[r2SCAN] orthorhombic Mg4SeSTe2 (Aem2): Debye temperature from elastic constants = 242.2 K
[PET-OMat-S (machine-learned potential)] rhombohedral ZnCd2MgTe4 (R3m), R3m order with 30% unlike pairs: Debye temperature from elastic constants = 170.7 K
[r2SCAN] Rb2HgSnSe4 (I-42m), on the lattice of K2HgSnSe4: Debye temperature from elastic constants = 177.9 K
[EAM (force field)] Pt3Ag5 (Cmmm): Debye temperature from elastic constants = 228.9 K
[r2SCAN] orthorhombic AlInAsSb (Pmc2_1), on the lattice of InAlPSb: Debye temperature from elastic constants = 269.0 K
[r2SCAN] orthorhombic Zr3CdS (Cmcm): Debye temperature from elastic constants = 308.6 K
[r2SCAN] Y2Zn2Cu (C2/m): Debye temperature from elastic constants = 258.9 K
[LDA] tetragonal ZnLiBN2 (I-4m2): Debye temperature from elastic constants = 405.9 K